DFT results

With r²SCAN, we obtain for a SrPd2In5(103) slab [Immm, no. 71] a work function Φ of 3.97 eV.
Calculations on Cu8H [Fm-3m, no. 225] (NSP calculation) with r²SCAN yield a crystal density of 8.99 g/cm^3, an E_coh of 3.67 eV/atom and a DOS at EF of 0.253 per eV per atom.
Calculations on La3TlO [Pm-3m, no. 221] with r²SCAN+rVV10 yield a crystal density of 8.19 g/cm^3, a decomposition energy (negative if stable) of -60 meV/atom, an E_coh of 5.15 eV/atom and a DOS at EF of 0.57 per eV per atom.
With HSE, we obtain for Hg(SH)Cl [P63mc, no. 186] a theoretical band gap of 2.21 eV.
Calculations on La3GaO6 [Cmc21] with r²SCAN yield an O vacancy formation energy E_vac at the surface of 4.66 eV.
With r²SCAN+rVV10, we obtain for Ga8Te12S3 [C2/c, no. 15] a net spin moment of 0.00 μ_B/atom.
With r²SCAN, we obtain for a neutral vacant nitrogen site in CaZr3N4 [Pm-3m, no. 221] a ΔM_tot per vacancy of 0.00 Bohr magnetons.
Calculations on Bi24PdAs7S48 [P1, no. 1] with HSE yield a theoretical band gap of 1.23 eV.
Calculations on tricalcium aluminate [R-3, no. 148] (carriers: electrons) with HSE06 with spin-orbit coupling where it matters, at 300 K yield a m*_DOS,e (HSE06) of 0.45 mₑ.
With GGA-PBEsol, we obtain for La2C2Se [C2/c] a crystal density of 6.02 g/cm^3, a decomposition energy (negative if stable) of -12 meV/atom and a DOS at EF of 0.31 per eV per atom.
Calculations on Mn5PdS8 [F-43m] with r²SCAN yield a formation energy from the elements of -0.84 eV/atom.
Calculations on a neutral vacant zinc site in ordered Cd0.75Zn0.25Se [P-43m, no. 215] with r²SCAN yield a ΔM_tot per vacancy of 0.00 Bohr magnetons.
Calculations on InAl2N3 [Cmc21, no. 36] (NSP calculation) with r²SCAN yield a crystal density of 4.87 g/cm^3 and an E_coh of 5.05 eV/atom.
Calculations on a neutral vacant yttrium site in Y2Co7 [R-3m, no. 166] with r²SCAN yield a ΔM_tot per vacancy of 1.95 Bohr magnetons.
With r²SCAN+rVV10, against HSE06's band edges, we obtain for magnesium in an interstitial position in Cu2CdGeTe2Se2 [C2, no. 5] a donor level below the CBM of 0.16 eV and a depth of the defect's deepest level from the nearer band edge of 0.24 eV.
Calculations on the (001) surface of RuAl2 [I4/mmm] (slab: large) with r²SCAN yield a CO adsorption energy (r2SCAN) of -1.443 eV.